First-principles data

| crystal | functional | remark | E_act vs. separately adsorbed reactants [eV] |
|---|---|---|---|
| step in which adsorbed MoH2 and adsorbed H react to give adsorbed MoH and adsorbed H2 on Mo(321) | optB88-vdW//rev-vdW-DF2 | the same calculation in rev-vdW-DF2 missed its lab check; only an estimate, as no saddle converged | 1.20 |
| reaction RuCp2* + O* → Ru(cyclo[CCHCHCHCH])(Cp)* + OH* on Ru(0001) | r2SCAN+rVV10//rev-vdW-DF2 | the same calculation in rev-vdW-DF2 missed its lab check | 0.93 |